Calculated properties

With DFT-r2SCAN, we obtain for orthorhombic Ti2Zn (space group Cmcm, #63) a reflection dip wavelength λ_dip of 630 nm and a dip reflectivity R_dip of 53 %.
With DFT-r2SCAN, we obtain for Sc6Ni5Ge (space group Cmmm) a reflection dip wavelength λ_dip of 660 nm and a dip reflectivity R_dip of 34 %.
Calculations on monoclinic AgZn2 (space group Cm, #8) with DFT-r2SCAN yield a reflection dip wavelength λ_dip of 630 nm and a dip reflectivity R_dip of 62 %.
Calculations on monoclinic RhSnS3 (space group P21/m, #11) with r²SCAN+rVV10 yield a reflection dip wavelength λ_dip of 580 nm and a dip reflectivity R_dip of 38 %.
Calculations on rhombohedral Sc2Zn16Ga (space group R3m, #160) with DFT-r2SCAN yield a reflection dip wavelength λ_dip of 650 nm and a dip reflectivity R_dip of 59 %.
With DFT-r2SCAN, we obtain for Sc4BBr5 (space group C2/m) a reflection dip wavelength λ_dip of 470 nm and a dip reflectivity R_dip of 17 %.
With DFT-r2SCAN, we obtain for monoclinic Ca2PtSn2 (space group C2/m, #12) a reflection dip wavelength λ_dip of 520 nm and a dip reflectivity R_dip of 41 %.
With DFT-r2SCAN, we obtain for hexagonal Hf3NiRh2Ga3 (space group P-62m, #189) a reflection dip wavelength λ_dip of 530 nm and a dip reflectivity R_dip of 49 %.
Calculations on tetragonal CaLa2Rh4Ga3 (space group P-4m2, #115) with DFT-r2SCAN yield a reflection dip wavelength λ_dip of 670 nm and a dip reflectivity R_dip of 49 %.
Calculations on orthorhombic LaRh2B2 (space group Fddd, #70) with DFT-r2SCAN yield a reflection dip wavelength λ_dip of 700 nm and a dip reflectivity R_dip of 39 %.
With DFT-r2SCAN, we obtain for ScRuRhGe (space group F-43m) a reflection dip wavelength λ_dip of 440 nm and a dip reflectivity R_dip of 41 %.
Calculations on tetragonal Ti3V2Zn (space group P4/mmm, #123) with DFT-r2SCAN yield a reflection dip wavelength λ_dip of 520 nm and a dip reflectivity R_dip of 48 %.
With DFT-r2SCAN, we obtain for hexagonal Ca2PdAl3 (space group P63/mmc, #194) a reflection dip wavelength λ_dip of 580 nm and a dip reflectivity R_dip of 54 %.
With r²SCAN+rVV10, we obtain for monoclinic TaTe2 (space group C2/m, #12) a reflection dip wavelength λ_dip of 610 nm and a dip reflectivity R_dip of 36 %.
Calculations on tetragonal ZrNbIr6 (space group P4/mmm, #123) with DFT-r2SCAN yield a reflection dip wavelength λ_dip of 730 nm and a dip reflectivity R_dip of 50 %.
Calculations on La4P2Cl3 (space group P-3m1) with r²SCAN+rVV10 yield a reflection dip wavelength λ_dip of 600 nm and a dip reflectivity R_dip of 6 %.
With r²SCAN+rVV10, we obtain for Tm2Te5 (space group Cmcm) a reflection dip wavelength λ_dip of 500 nm and a dip reflectivity R_dip of 23 %.
With r²SCAN+rVV10, we obtain for rhombohedral BaYTe2 (space group R3m, #160) a reflection dip wavelength λ_dip of 670 nm and a dip reflectivity R_dip of 8 %.
Calculations on orthorhombic ScZnSi (space group Pnma, #62) with DFT-r2SCAN yield a reflection dip wavelength λ_dip of 450 nm and a dip reflectivity R_dip of 46 %.
Calculations on FePt (space group I41/amd) with DFT-r2SCAN yield a reflection dip wavelength λ_dip of 500 nm and a dip reflectivity R_dip of 54 %.
With DFT-r2SCAN, we obtain for rhombohedral Sc4NiRh2Ga (space group R-3m, #166) a reflection dip wavelength λ_dip of 550 nm and a dip reflectivity R_dip of 31 %.
Calculations on orthorhombic Sr2AuSn3 (space group Fmmm, #69) with DFT-r2SCAN yield a reflection dip wavelength λ_dip of 430 nm and a dip reflectivity R_dip of 44 %.
With DFT-r2SCAN, we obtain for trigonal HfTi3As4 (space group P3m1, #156) a reflection dip wavelength λ_dip of 460 nm and a dip reflectivity R_dip of 42 %.
With DFT-r2SCAN, we obtain for tetragonal TiNbRh2 (space group P4/mmm, #123) a reflection dip wavelength λ_dip of 440 nm and a dip reflectivity R_dip of 52 %.
With DFT-r2SCAN, we obtain for hexagonal BaPd2Ag3 (space group P6/mmm, #191) a reflection dip wavelength λ_dip of 460 nm and a dip reflectivity R_dip of 42 %.
With DFT-r2SCAN, we obtain for V3CrFe2 (space group P4/mmm) a reflection dip wavelength λ_dip of 490 nm and a dip reflectivity R_dip of 52 %.
With DFT-r2SCAN, we obtain for tetragonal MgTiRhIn (space group P4mm, #99) a reflection dip wavelength λ_dip of 570 nm and a dip reflectivity R_dip of 50 %.
Calculations on hexagonal Zr6VGa2 (space group P-62m, #189) with DFT-r2SCAN yield a reflection dip wavelength λ_dip of 450 nm and a dip reflectivity R_dip of 48 %.
Calculations on SrAcZn2 (space group Fm-3m) with DFT-r2SCAN yield a reflection dip wavelength λ_dip of 690 nm and a dip reflectivity R_dip of 58 %.
With DFT-r2SCAN, we obtain for orthorhombic Ca6CuZn5 (space group Cmmm, #65) a reflection dip wavelength λ_dip of 610 nm and a dip reflectivity R_dip of 45 %.
Calculations on cubic LaPdCu4 (space group F-43m, #216) with DFT-r2SCAN yield a reflection dip wavelength λ_dip of 660 nm and a dip reflectivity R_dip of 48 %.
Calculations on CaRh2GaSi (space group I4mm) with DFT-r2SCAN yield a reflection dip wavelength λ_dip of 470 nm and a dip reflectivity R_dip of 46 %.